First-principles data

r2SCAN+U and HSE06 run on MnPdTeO6 (P-31c) finished: static dielectric constant ε0 = 11.8
r2SCAN+U and HSE06 run on Ba3MnHf2O9 (P-3m1) finished: static dielectric constant ε0 = 28.3
r2SCAN meta-GGA run on SrNbAsO₆ (P312, #149) finished: static dielectric constant ε0 = 19.1
r2SCAN meta-GGA run on Ba₂LaTaO₆ (P2₁/c, #14) finished: static dielectric constant ε0 = 38.4; vs observed: Ba(La0.5Ta0.5)O3 (alloy): static permittivity 37 (ceramic, microwave frequency)
r2SCAN+U and HSE06 run on NiTi2O5 (C2/c) finished: static dielectric constant ε0 = 28.2
r2SCAN meta-GGA run on CdZn₄S₅ (P3m1, #156) finished: static dielectric constant ε0 = 8.6
r2SCAN meta-GGA run on Au₃AsS₃ (R3c, #161) finished: static dielectric constant ε0 = 9.3
PBEsol+U run on Sr₂Ru₇O₁₈ (P-1, #2) finished: static dielectric constant ε0 = 27.2
r2SCAN meta-GGA run on Rb₃BiO₃ (P2₁3, #198) finished: static dielectric constant ε0 = 7.5
r2SCAN meta-GGA run on Dy2O3 (P-3m1) finished: static dielectric constant ε0 = 18.7; vs observed: Dy2O3 (bixbyite, Ia-3): static permittivity 11 (approximate value)
r2SCAN+U and HSE06 run on MnSeO₃ (P2₁/c, #14) finished: static dielectric constant ε0 = 8.9
r2SCAN+U and HSE06 run on AgFe(CO3)2 (R-3) finished: static dielectric constant ε0 = 10.2